When Cu5Au7 [C2/m] is calculated with r²SCAN, the B_0 is 153 GPa.
We ran r²SCAN on orthorhombic B4MoSc [#71] and found that its volume per atom is 9 Å^3/atom.
We ran RPBE on hexagonal Cu9Mg2Pr(10-10) [#194] and found that its hydrogen adsorption energy calculated with the RPBE functional is -0.399 eV.
We ran the study of adsorption in HSE06+D4 (starting from r2SCAN's structures) on monoclinic thorium titanate(111) [#15] and found that its ΔE_ads(OH) at the HSE06-D4 level is 1.764 eV.
When SiP2O7 [P63/m] is calculated with r²SCAN, the formation enthalpy is -2.5 eV/atom.
We ran HSE on russellite bismuth tungstate and found that its calculated smallest direct band-gap energy E_g,dir is 3.30 eV and its calculated electronic band gap E_g with SOC included is 3.21 eV.
When tetragonal Au2Mg(110) [#139] is calculated with r²SCAN, the meta-GGA (r2SCAN) adsorption energy for *H is 0.134 eV, the *CO adsorption energy ΔE from r2SCAN is -0.39 eV and the ΔE(H*) − ΔE(CO*) computed with r2SCAN is 0.52 eV.
When the (011) surface of CaMnO3 [Pnma] is calculated with r2SCAN+U, the γ_surf is 1.5 J/m2.
When La16Bi15AlO48 [R3] is calculated with B3LYP, the calculated band gap is 4.8 eV.
When tetragonal Ir2TcU [#123] is calculated with r²SCAN, the average energy of a set of vacancies is 2.42 eV.
We ran r2SCAN+rVV10 on Si3AsTe6 [P21/m] and found that its net spin moment is 0.0 μB per atom.
We ran r²SCAN on Ga7AlSi8O28 [P1] and found that its volume per atom is 11 Å^3/atom.
We ran HSE on monoclinic Ba2O4V [#14] (remark: the magnetic order is undecided) and found that its net spin moment is 0.1 μB per atom.
When a neutral Zn vacancy in ZrPd2Zn [Pmmn] is calculated with r²SCAN, the total magnetic moment difference (cell with one vacancy minus perfect cell) is 0.00 μ_B.
When the (102) surface of In4Sb3Se [I-42m] is calculated with r²SCAN (remark: on (102), nearest to In and Sb), the dissociative adsorption barrier of gas-phase H2 (r2SCAN) is 0.818 eV and the r2SCAN saddle-point energy for H2 dissociation is 0.82 eV.
We ran r²SCAN on tetragonal BNdRe2Si2 [#123] (remark: 4f moments left out) and found that its net spin moment is 0.0 μB per atom.
We ran optB86b-vdW on the (111) surface of Cu2Te3 [C2/m] and found that its work function φ is 4.8 eV.
When tetragonal Al5CuW2 [#123] is calculated with GGA-PBEsol, the formation enthalpy is -0.1 eV/atom.
When TiO(SO4) [Pnma] is calculated with an optimally tuned hybrid, the calculated band gap is 4.3 eV.
We ran r2SCAN+rVV10 on GeF2 [P212121] and found that its ε_STH − ε_VBM is 3.02 eV and its STH binding energy is 1.245 eV.
When cubic platinum(II,IV) oxide [#223] is calculated with r²SCAN, the ρ is 12.32 g/cm3, the formation energy with respect to competing phases is -40 meV/atom, the cohesive energy is 4.63 eV/atom and the density of states at the Fermi level is 0.61 per eV per atom. Experimentally, Pt3O4 (cubic) has a density of 12.3 g/cm³.
We ran r²SCAN on orthorhombic Ca2LiSi3 [#58] and found that its ρ is 2.21 g/cm3, its formation energy with respect to competing phases is -11 meV/atom, its cohesive energy is 3.81 eV/atom and its density of states at the Fermi level is 0.17 per eV per atom.
When hexagonal Co3GaZr2(11-23) [#194] is calculated with r²SCAN, the γ_surf is 2.1 J/m2.
When AuCu3-type Sn3Y [#221] is calculated with r²SCAN, the volume per atom is 26 Å^3/atom.